Computed values

Crystal; System; Functional; Remark; Result
clean Cu(111); "reaction C4H4N* + H2O → pyrrole + OH* at a full inhibitor layer of pyrrole (bound by pyrrole → C4H4N* + ½ H2; 4.0 per nm²), 1.48 nm² slab cell, gas phase at 10 Pa"; transition-state theory on r²SCAN+rVV10; "this method missed its lab check on layers' densities and losses; other bonds change too"; "Arrhenius activation energy for product desorption into the gas phase at 250 °C 0.99 eV; log10 of the prefactor of desorption of the gaseous product in s⁻¹ at 250 °C 18.0; log10 of the desorption rate constant of the gaseous product in s⁻¹ at 250 °C 8.5"
bare TiN(100); "reaction [C4H9S]* + HfCl4 → Cl* + [C4H9S]HfCl3 at a full inhibitor layer of butanethiol (bound by BuSH → C4H9S* + ½ H2; 5.6 per nm²), less one molecule per cell,, 1.78 nm² cell, gas at 10 Pa"; transition-state theory on optB88-vdW//r²SCAN+rVV10; "not checked against measurements; in the adsorbed product the ligand only bridges to the surface; other bonds change too; the reference layer relaxed to a lower form; the separated products may be too high; with estimated vibrations"; "Arrhenius activation energy for product desorption into the gas phase at 250 °C 1.01 eV; log10 of the desorption rate constant of the gaseous product in s⁻¹ at 250 °C 10.7"
a-Al2O3 with a surface OH coverage of 7.2 per nm²; "reaction C2H5O* + H2 → C2H6O + H* at a full inhibitor layer of iodoethane (bound by EtI + H* → C2H5* + HI; 4.5 per nm²), 1.11 nm² slab cell, gas phase at 10 Pa"; transition-state theory on r²SCAN+rVV10; "this method missed its lab check on layers' densities and losses; one patch of a glass that a learned potential made; the slab has a lower form"; "Arrhenius activation energy for product desorption into the gas phase at 250 °C 0.57 eV; log10 of the prefactor of desorption of the gaseous product in s⁻¹ at 250 °C 18.2; log10 of the desorption rate constant of the gaseous product in s⁻¹ at 250 °C 12.8"
amorphous MoO3 with 4.1 × 10¹⁴ OH/cm² (model of Mo native oxide); reaction O-H* + HfCpCl3 → O-Hf(C5H5)Cl2* + HCl (HfCpCl3 = trichloro(cyclopentadienyl)hafnium), 1.46 nm² slab cell, gas phase at 10 Pa; transition-state theory on optB88-vdW//r²SCAN+rVV10; "not checked against measurements; one patch of a glass that a learned potential made"; "Arrhenius activation energy for product desorption into the gas phase at 250 °C 0.56 eV; log10 of the desorption rate constant of the gaseous product in s⁻¹ at 250 °C 10.7"
a-SiO2 with a surface OH coverage of 4.1 per nm²; "reaction [C4H10O3P]* + Mo(cht)(CO)3 → [C4H10O3P]Mo(cht)(CO)2* + CO (Mo(cht)(CO)3 = tricarbonyl(cycloheptatriene)molybdenum) at a full inhibitor layer of butylphosphonic acid (bound by BuPO3H2 + OH* → PC4H10O3* + H2O; 3.4 per nm²), 1.45 nm² slab cell, gas phase at 10 Pa"; transition-state theory on optB88-vdW//r²SCAN+rVV10; "not checked against measurements; one patch of a glass that a learned potential made; the separated products may be too high; the slab has a lower form; with estimated vibrations"; "Arrhenius activation energy for product desorption into the gas phase at 250 °C 0.76 eV; log10 of the desorption rate constant of the gaseous product in s⁻¹ at 250 °C 7.8"
amorphous Si3N4 surface with 4.3 NH2 nm⁻² and 4.3 NH nm⁻²; reaction NH2* + aniline → NHPh* + NH3, 1.16 nm² slab cell, gas phase at 10 Pa; transition-state theory on optB88-vdW//r²SCAN+rVV10; "not checked against measurements; its edge-sharing tetrahedra may be unusually reactive; one patch of a glass that a learned potential made; the slab has a lower form; with estimated vibrations"; "Arrhenius activation energy for product desorption into the gas phase at 250 °C 0.51 eV; log10 of the desorption rate constant of the gaseous product in s⁻¹ at 250 °C 11.5"
a-HfO2 with a surface OH coverage of 6.7 per nm²; "reaction [C6H6N]* + Hf(MeCp)2Me2 → Me* + [C6H6N]Hf(MeCp)2Me (Hf(MeCp)2Me2 = dimethylbis(methylcyclopentadienyl)hafnium) at a full inhibitor layer of aniline (bound by aniline + OH* → C6H6N* + H2O; 4.2 per nm²), 1.19 nm² slab cell, gas phase at 10 Pa"; transition-state theory on r²SCAN+rVV10; "not checked against measurements; one patch of a glass that a learned potential made; with estimated vibrations"; "Arrhenius activation energy for product desorption into the gas phase at 250 °C 1.10 eV; log10 of the prefactor of desorption of the gaseous product in s⁻¹ at 250 °C 19.9; log10 of the desorption rate constant of the gaseous product in s⁻¹ at 250 °C 9.3"
amorphous TiO2 with 4.1 OH per nm²; "reaction [C2H5O]* + Hf(NMe2)4 → NMe2* + [C2H5O]Hf(NMe2)3 (Hf(NMe2)4 = tetrakis(dimethylamido)hafnium) at a full inhibitor layer of ethanol (bound by EtOH + OH* → C2H5O* + H2O; 4.1 per nm²), less one molecule per cell,, 1.46 nm² cell, gas at 10 Pa"; transition-state theory on optB88-vdW//r²SCAN+rVV10; "not checked against measurements; in the adsorbed product the ligand only bridges to the surface; one patch of a glass that a learned potential made; with estimated vibrations"; "Arrhenius activation energy for product desorption into the gas phase at 250 °C 1.67 eV; log10 of the desorption rate constant of the gaseous product in s⁻¹ at 250 °C 6.0"
wurtzite CoO(0001) with 5.7 bridging OH per nm² (a model of cobalt's native oxide); reaction OH* + aniline → NHPh* + H2O, 1.40 nm² cell, gas at 10 Pa; transition-state theory on optB88-vdW//r²SCAN+rVV10; "not checked against measurements; this method nearly closes the oxide's gap"; "Arrhenius activation energy for product desorption into the gas phase at 250 °C 0.70 eV; log10 of the desorption rate constant of the gaseous product in s⁻¹ at 250 °C 9.8"
amorphous Ta2O5 with 4.7 OH per nm²; reaction O-H* + Ru(acac)3 → O-Ru(acac)2* + Hacac (Ru(acac)3 = tris(acetylacetonato)ruthenium), 1.27 nm² cell, gas at 10 Pa; transition-state theory on HSE06-D3(BJ)//r²SCAN+rVV10; "not checked against measurements; one patch of a glass that a learned potential made; the slab has a lower form"; "Arrhenius activation energy for product desorption into the gas phase at 250 °C 1.59 eV; log10 of the desorption rate constant of the gaseous product in s⁻¹ at 250 °C 3.0"
amorphous WO3 with 4.1 OH per nm² (a model of tungsten's native oxide); reaction O-H* + Hf(OtBu)4 → O-Hf(OtBu)3* + tBuOH (Hf(OtBu)4 = tetrakis(tert-butoxo)hafnium), 1.46 nm² cell, gas at 10 Pa; transition-state theory on r²SCAN+rVV10; "not checked against measurements; an upper limit; one patch of a glass that a learned potential made"; "Arrhenius activation energy for product desorption into the gas phase at 250 °C 1.19 eV; log10 of the prefactor of desorption of the gaseous product in s⁻¹ at 250 °C 18.9; log10 of the desorption rate constant of the gaseous product in s⁻¹ at 250 °C 7.4"
hydroxylated rutile SnO2(110), with 4.7 terminal OH and 4.7 bridging OH per nm²; reaction O-H* + SiMe3(NMe2) → O-SiMe3* + HNMe2 (SiMe3(NMe2) = (dimethylamino)trimethylsilane), 1.29 nm² slab cell, gas phase at 10 Pa; transition-state theory on rev-vdW-DF2//r²SCAN+rVV10; "not checked against measurements; a lower, reacted state exists; sensitive to the slab's thickness"; "Arrhenius activation energy for product desorption into the gas phase at 250 °C 0.39 eV; log10 of the desorption rate constant of the gaseous product in s⁻¹ at 250 °C 12.2"